Calculated properties

With r²SCAN on r²SCAN+rVV10 geometries, we obtain for a surface Hf atom (bonded to 6 O, and to O of the adsorbate; 1.3 Å below the adsorbate-free surface's top heavy atom) beside intact adsorbed EtCOOH on bare monoclinic HfO2(-111) (coverage 0.76 per nm²) (remark: at best metastable, as a reacted form is lower; a bond of the surface opens) a ground-state Bader charge of Hf of 2.64 e and a Bader charge of Hf with the core hole (hole charge included) of 2.79 e.